Calculated properties

InGaZnO4 (amorphous, quench rate = 270 K/ps), In atom (neighbours O at 2.07, 2.11, 2.22 and 2.36 Å; nearest metal Zn at 2.91 Å; 1.77 Å from the defect) with the most spin in its sphere at an O vacancy (charge +1; the missing O was bonded to 1 In and 3 Zn; nearest metals In at 1.8 Å, Zn at 2.2 Å, Zn at 2.4 Å, Zn at 2.5 Å and Ga at 3.5 Å) by r²SCAN (remark: a learned potential made the glass; it may ionize in a larger cell; this form is never the stable one in HSE06) -> net s spin on the atom (in its PAW sphere) 0.106 electrons, net p spin on the atom (in its PAW sphere) 0.064 electrons, net d spin on the atom (in its PAW sphere) 0.010 electrons